Formula & Space group & System & Method & Remark & Result \\
\hline
antiferrodistortive SrTiO$_3$ & - & Zn-for-Ti substitution, total magnetic moment 1 μB for q = -1 and 0 μB for q = -2 & HISS & one charge is never the lowest (negative U); depends on the cell's size; may include a distortion of the host itself; such values missed their lab check & vertical emission energy for radiative electron capture at charge state -1 1.87 eV; vertical optical ionization energy, hole to the valence band, initial charge state -1 2.18 eV \\
rutile SnO$_2$ & - & In-for-Sn substitution adjacent to a H interstitial, charge +1, spin 1/2, about C1 symmetry, nucleus: Sn with 6 O at 2.04 to 2.09 Å, 4.78 Å from the atom with the most spin & hybrid DFT (HSE06) & the isotropic part lacks core polarization & isotropic ¹¹⁹Sn hyperfine coupling constant A$_{iso}$ 18.2 MHz; anisotropic ¹¹⁹Sn hyperfine coupling constant b (A∥ = a + 2b) -0.91 MHz \\
the aqueous cleavage of the Ga-N bond of Ga(NH2)2(NH3)-NHGa(NH2)2(NH3) (a cluster model of GaN) by H2O2 (keeping its O-O bond) & - & 3 further explicit waters, etchant at 1 mol/L, a path on which the metal first binds the new group & ωB97M-V/SMD//B3LYP-D4 & this method missed its lab check; the change with temperature is unreliable; the metal has fewer neighbors than in many solids, so may react far more easily than its film; the metal may hold too few waters; ωB97M-V's barriers on metals are below measured ones; forms with a further bridge, which can be much lower, were left out & Δ‡G at 80 °C (greatest increase from the reactants or any preceding local minimum) 45.6 kJ mol⁻¹; decadic logarithm of the Eyring–Polanyi rate per bond in s⁻¹ at 80 °C with etchant at 1 mol dm⁻³ 6.1 \\
HfZrO4 & Pc & Sc on Hf's site, polar orthorhombic phase, Hf and Zr in alternate (001) planes, charge +1, spin 1, about C1 symmetry, nucleus: O with 2 Zr at 2.03 to 2.26 Å and 1 Hf at 2.12 Å, 2.57 Å from the atom with the most spin & PBEsol on HSE06 geometries & a lower, rearranged state exists & ¹⁷O isotropic hyperfine coupling constant -4.48 MHz; anisotropic part b of the ¹⁷O hyperfine interaction (A∥ = a$_{iso}$ + 2b) -10.1 MHz; e²qQ/h for ¹⁷O 1.90 MHz; Voronoi spin population of the atom 0.133 electrons \\